r2SCAN+rVV10 predicts that In1 P3 Rb6 (space group P1, no. 1) has an In–P nearest-neighbor distance of 2.53 Å, a Rb–P nearest-neighbor distance of 3.29 Å and a shortest Rb–Rb distance of 3.33 Å. r2SCAN predicts that Ca2 Pt1 Rh3 Sn4 (space group P-4m2, no. 115) has a Rh–Sn nearest-neighbor distance of 2.59 Å, a Pt–Sn nearest-neighbor distance of 2.65 Å and a Ca–Sn nearest-neighbor distance of 3.36 Å. r2SCAN gives Hf1 K2 O6 Te1 (space group Fm-3m, no. 225) a Te–O nearest-neighbor distance of 1.93 Å, a Hf–O nearest-neighbor distance of 2.08 Å and a K–O nearest-neighbor distance of 2.83 Å. r2SCAN+rVV10 predicts that Br3 Gd1 H3 N1 (space group P-1, no. 2) has a N–H nearest-neighbor distance of 1.02 Å, a Gd–N nearest-neighbor distance of 2.45 Å, a H–Br nearest-neighbor distance of 2.48 Å and a Gd–Br nearest-neighbor distance of 2.73 Å. r2SCAN+rVV10 predicts that Au2 Cs4 H1 I1 (space group Cmcm, no. 63) has a Cs–H nearest-neighbor distance of 3.07 Å, a Cs–Au nearest-neighbor distance of 3.48 Å and a Cs–I nearest-neighbor distance of 4.02 Å. r2SCAN predicts that LiLa2AgO2Se2 (space group P-4m2) has a La–O nearest-neighbor distance of 2.39 Å, an Ag–Se nearest-neighbor distance of 2.67 Å and a Li–Se nearest-neighbor distance of 2.67 Å. r2SCAN gives Ag1 Al1 Y2 (space group Pmma, no. 51) an Y–Ag nearest-neighbor distance of 3.04 Å and an Y–Al nearest-neighbor distance of 3.10 Å. r2SCAN+rVV10 predicts that C13H14N2O5S (space group P-1, no. 2) has a H–O nearest-neighbor distance of 0.98 Å, a H–N nearest-neighbor distance of 1.03 Å, a C–H nearest-neighbor distance of 1.08 Å, a C–O nearest-neighbor distance of 1.22 Å, a C–N nearest-neighbor distance of 1.34 Å and a shortest C–C distance of 1.36 Å. r2SCAN+rVV10 gives Cu2Cd3Cl8 (space group C2/m) a Cu–Cl nearest-neighbor distance of 2.25 Å and a Cd–Cl nearest-neighbor distance of 2.62 Å. r2SCAN+rVV10 predicts that PtS2 (platinum disulfide) (space group Pbca, no. 61) has a shortest S–S distance of 2.13 Å and a Pt–S nearest-neighbor distance of 2.30 Å. r2SCAN gives Ni8 Ti1 (space group I4/mmm, no. 139) a shortest Ni–Ni distance of 2.46 Å and a Ti–Ni nearest-neighbor distance of 2.50 Å. r2SCAN gives Ge4 Sc2 Ta3 (space group P2_1/c, no. 14) a shortest Ge–Ge distance of 2.57 Å, a Ta–Ge nearest-neighbor distance of 2.58 Å and a Sc–Ge nearest-neighbor distance of 2.74 Å.